First-principles data

rev-vdW-DF2 gives the band of the symmetric Si-C stretch of CH3 bonded to Si (mixed with the symmetric Si-O stretch of O bonded to two Si; one mode per cell) at the reacting site after the step O-H* + SiMe3(NMe2) → O-SiMe3* + HNMe2 on hydroxylated α-quartz SiO2(0001) with 9.7 geminal Si–OH per nm² (1.4 nm² supercell) (remark: the product may have lower forms) an avg. bond length (stretching bonds) of 1.869 Å.